Compound; Space group; Theory; Modulus of rigidity [GPa]; Elastic modulus [GPa]; experiment
KTl2Fe3O6; P21; r2SCAN+rVV10; 16; 43; -
Be3Ba4Si20; Pm-3n; r2SCAN meta-GGA; 62; 148; -
wurtzite AlN; P63mc; r2SCAN meta-GGA; 133; 329; shear modulus = 130 GPa, Young's modulus = 310 GPa (ceramic, 99.8% purity)
BeIrFe2; P4/nmm; r2SCAN meta-GGA; 79; 209; -
TiSc2O5; Cm; r2SCAN meta-GGA; 57; 152; -
Tc3TiCu3CaO12; R-3; r2SCAN+U; 104; 271; -
Al2BeSiN4; I-42m; r2SCAN meta-GGA; 149; 365; -
Sr3AsN; Pnma; r2SCAN meta-GGA; 33; 82; -
Al5Ru2Fe4Nb; P2/m; r2SCAN meta-GGA; 95; 236; -
low-temperature tetragonal NiPr2O4; -; r2SCAN+U; 50; 135; -
Fe2Zn3Ba4Si3O16; P21; r2SCAN meta-GGA; 37; 96; -
Zr4MnSi; P4/mcc; r2SCAN meta-GGA; 44; 115; -
Fe4V2Si5; Ibam; r2SCAN meta-GGA; 111; 276; -
Li2MgAs2; Cmc21; r2SCAN+rVV10; 20; 53; -
Sc3S4; C2/m; r2SCAN meta-GGA; 42; 107; -
BC6N; R3m; r2SCAN meta-GGA; 500; 1080; -